crystal	theory	result
F-43m GaP(110) on Ibam SiSe2(110)	r2SCAN+rVV10 with HSE06 band edges	valence band step from SiSe2 to GaP 1.03 eV; conduction band step from SiSe2 to GaP 0.584 eV
bcc Na (100)/tetragonal PdHg (101) stack, lattice match 2	r2SCAN+rVV10	work of separation (WoS) 1.16 J m⁻²; minimum interfacial distance 2.72 Å; ΔΦ (Na relative to PdHg) -1.96 eV